DFT results

Task: estimate the sX-LDA result for zinc-blende ZnSe [F-43m] (+1.12% shear strain between [110] and [001]).
Answer: calculated bandgap 2.3 eV
In experiments on unstrained ZnSe (zincblende, F-43m), the band gap is 2.82 eV (0 K).

Q: What does PBEsol give for eta-AuSn₄ [Ccce] (+1.6% uniaxial strain along [100])?
A: The calculated bandgap is 0.0 eV.

Task: estimate the HISS result for FeKLu₂Se₆ [R-3] (remark: doubtful).
Answer: calculated bandgap 0.4 eV

Task: estimate the HSE06 result for AlAsIn₃P₃ [Amm2] (+2.4% biaxial strain in the (010) plane, other dimensions held).
Answer: calculated bandgap 1.2 eV